crystal & symmetry & case & method & remark & result \\
\hline
otherwise clean (10-10)-oriented Al0.5Ga0.5N surface & - & reaction H* + H* → H2(g) (recombinative desorption) at two bonded surface atoms (Ga-H and N-H), 1.27 nm² cell & rev-vdW-DF2//r²SCAN+rVV10 & not checked against measurements; one random arrangement of the alloy & reaction energy (to the separated products) 1.73 eV; reaction energy (to the adsorbed products, before desorption) 1.61 eV; desorption energy of the gaseous product 0.12 eV \\
trigonal Ti6O & P-31c, No. 163 & r2SCAN structure & DFT (PBEsol) & - & ballistic conductance per area (across the (0001) plane) 0.341 ×10¹⁵ S/m²; ballistic conductance per area (across the (10-10) plane) 0.278 ×10¹⁵ S/m²; ballistic conductance per area (across the (11-20) plane) 0.280 ×10¹⁵ S/m²; ballistic conductance per area (across the (10-11) plane) 0.288 ×10¹⁵ S/m² \\
stack of HfO2 on In-terminated InP(001) & - & interface 2, the lower cation-terminated (001) face of InP against HfO2 & HISS & one small model of the interface; the same calculation in HSE06 missed its lab check & valence band offset (VBM of InP less that of amorphous HfO2) 1.92 eV; conduction band offset (CBM of amorphous HfO2 less that of InP) 2.74 eV \\
bare Ru(0001) & - & tricarbonyl(trimethylenemethane)ruthenium adsorbed on a full inhibitor layer of 2,2,6,6-tetramethyl-3,5-heptanedione (enol) (bound by Hthd → C11H19O2* + ½ H2; 1.9 per nm²), less one molecule per cell,, 1.57 nm² cell & rev-vdW-DF2//r²SCAN+rVV10 & not checked against measurements & molecular adsorption energy (negative if bound) -0.98 eV \\